Calculated properties

Compound, Case, Theory, Isotropic ¹³C hyperfine coupling constant [MHz], Dipolar ¹³C hyperfine coupling constant T (A∥ = a_iso + 2T) [MHz], Spin-up minus spin-down electron count in the atom's Voronoi cell [electrons]
beta-SiC, "vanadium dopant on a Si site, 3C polytype, charge -1, spin 1, about Td symmetry, nucleus: C with 4 Si at 1.88 to 1.90 Å, 3.61 Å from the atom with the most spin, mean of 12 alike", DD-PBE0 on HSE06 geometries, -0.06, 0.42, 0.001